Crystal & System & Functional & Remark & Result \\
\hline
4-layer MoS2 with AbA BcB CaC AcA stacking & sites lettered from the bottom, anions in capitals & optB86b-vdW & not checked against measurements & lattice constant a (taken from the isolated layer and kept fixed) 3.161 angstrom; layer-layer binding energy per vdW interface 25.26 meV Å⁻²; change in electrostatic potential from the bottom vacuum to the top vacuum -118.9 mV; 2D sheet polarization normal to the plane (positive toward the top) -1.053 pC/m \\
zinc blende indium monoarsenide & B at the In position, neutral, 1e20 defects/cm³ & r2SCAN + T-matrix and Boltzmann transport & this method missed its lab check; the host's gap nearly or wholly closes in this functional & phonon thermal conductivity at 300 K with the defect's mass mismatch but unchanged force constants 18.7 W m-1 K-1; lattice thermal conductivity at 300 K with defect scattering from force-constant changes only 16.8 W m-1 K-1 \\
Hf(HCl)(NH2)Cl3(ads) on HfN(100) with Hf/N termination & - & rev-vdW-DF2 & the program warned about an electronic state; some starts fell apart, so it may be short-lived & intra-adsorbate Hf–N bond length 2.20 angstrom; intra-adsorbate N–H bond length 1.03 angstrom \\
reduced-density amorphous InGaZnO4 (ρ = 4.75 g cm⁻³) & Ga atom (with a share of the trapped electrons; neighbours O at 1.82, 1.85 and 1.88 Å; nearest metal In at 2.65 Å; 1.9 Å from the defect) at an O vacancy holding one H (charge -1; as H on metal; the missing O was bonded to 2 In and 1 Ga; nearest metals Ga at 1.9 Å, In at 2.0 Å, In at 2.2 Å, Zn at 3.3 Å and Zn at 3.4 Å) & LAK on r2SCAN geometries & such values missed their lab check; a learned potential made the glass; the structure isn't a minimum in HSE06; metals trap two of the electrons, and in HSE06 such forms are almost never as stable as charge +1 & ⁷¹Ga quadrupolar coupling constant C_Q 11.5 MHz; asymmetry parameter η of the electric field gradient tensor 0.55 \\
Si(110) covered with hydrogen except at the reacting site & band of the scissor of NH2 bonded to Si (one mode per cell) at the reacting site after the step NH3(g) → NH2* + H* (at two bonded surface atoms (bare Si and bare Si)), 1.3 nm² cell & DFT-PBEsol & not checked against measurements; the product may have lower forms; rough, from few k-points & integrated IR absorption intensity per cell, summed over both in-plane polarisations 42 km/mol \\
elementary step Al(CH3)3Cl* → Al(CH3)3* + Cl* at the Al/Rh-terminated (110) surface of RhAl & - & harmonic transition-state theory on optB88-vdW//rev-vdW-DF2 & the same calculation in rev-vdW-DF2 missed its lab check on barriers; a pose with a barely broken bond is lower & log₁₀ of the forward rate constant kf (s⁻¹) at 200 °C 11.1; log₁₀ of the forward rate constant kf (s⁻¹) at 300 °C 11.3; log₁₀ of the forward rate constant kf (s⁻¹) at 400 °C 11.5 \\
reaction SiHOH* → OH* + SiH* on Mo/Si-terminated tetragonal MoSi2(110) & - & rev-vdW-DF2 & this method missed its lab check & activation barrier relative to the adsorbed reactant 0.98 eV \\
reaction Ru(C2H5)Cp(CO)2* → Ru(cyclo[CCHCHCHCH])(C2H5)(CO)2* + H* on Ru(10-11) & - & harmonic transition-state theory on RPBE//rev-vdW-DF2 & a ligand is bound by another atom than usual; a pose with a barely broken bond is lower & lg(k_rev/s⁻¹) at 300 °C, site-normalised, unit coverages -2.7 \\
transition state of the gas-phase ligand exchange MoH2Cp2 + Al(CH3)3 → MoH(CH3)Cp2 + AlH(CH3)2 & singlet path & ωB97X-D3(BJ) & - & magnitude of the imaginary wavenumber 498 cm⁻¹; additional inter-reactant Mo–Al bond distance 3.25 angstrom; Mayer bond order for the additional inter-reactant Mo-Al bond 0.17; overall charge on the first reactant's atoms by Hirshfeld (stockholder) partitioning 0.42 e \\
amorphous Al2O3 surface with an OH density of 7.2 nm⁻² & reaction O-H* + MoO2Cl2 → O-MoO2Cl* + HCl at a full inhibitor layer of chlorotrimethylsilane (bound by SiMe3Cl + H* → SiC3H9* + HCl; 2.7 per nm²), less one molecule per cell,, 1.11 nm² cell, gas at 10 Pa & transition-state theory on rev-vdW-DF2//r2SCAN+rVV10 & not checked against measurements; one patch of a glass that a learned potential made; the slab has a lower form; with estimated vibrations & Arrhenius Ea of the reaction from the adsorbed state at 400 °C 1.03 eV; log10[k(400 °C)/s⁻¹] for the adsorbed precursor state reacting 5.5; log10 of the rate constant of the reverse reaction in s⁻¹ at 400 °C 8.5; log10 of the reactive sticking coefficient at 400 °C -5.6 \\
loss of Cl⁻ from RuCl3Br on gas-phase electron attachment to leave neutral RuCl2Br & - & PBE0-D3(BJ)//ωB97X-D3(BJ) & not checked against measurements; a ground state's spin is unsure & thermochemical threshold at 0 K -1.09 eV \\
gaseous GaH2(hmds) & hmds: bis(trimethylsilyl)amido & PBE0-D3(BJ) & - & distance from the central Ga to the ligand H atom 1.546 angstrom; distance from the central Ga to the ligand N atom 1.839 angstrom; intrinsic atomic orbital charge on the central Ga 0.60 e; QTAIM atomic charge q(Ga) at the central atom 1.32 e \\